Computed values

When a Ru_Rh center in La6RhCo (space group R-3, rhombohedral) (1-in-4 replacement) is calculated with r²SCAN, the DOS within ~0.4 eV of EF is 1.082 states/eV per atom.
We ran r²SCAN on a Te_Sb center in GaAlSb2 (space group C222, orthorhombic) (dopant: Te, 6.25%) and found that its DOS within ~0.4 eV of EF is 0.352 states/eV per atom.
We ran HSE on a Na_Ta center (site 1 of 3) in HfZr2Ta3N6 (space group P3m1, trigonal) (1-in-12 replacement) (remark: doubtful: it includes the strain energy of another functional's geometry) and found that its substitutional energy is 2.43 eV.
When CsCrSe2 (space group R-3m) is calculated with r²SCAN, the atomic volume is 26.4 Å³/atom.
We ran GGA-PBEsol on the (010) surface of Sr2Ni2As2N (space group C2/m) (7.9 Å film) and found that its E_surf is 1.06 J/m2.
We ran r2SCAN+rVV10 on Hf2NbTe6 (space group C2/m) and found that its calculated electronic band gap is 0.00 eV.
When ScCuSSe(100) surface (space group C2/m, monoclinic) (12.4 Å slab) is calculated with r²SCAN, the E_surf is 0.39 J/m2.
We ran GGA-PBEsol on K2PbSn2Se4 (space group C2/m, monoclinic) and found that its formation energy is -0.70 eV per atom.